DFT results

CoSi₂ in Fm3̄m, In on Si's site near Si on Co's site / r²SCAN (remark: not checked against measurements) / formation energy relative to that of In on Co's site -0.31 eV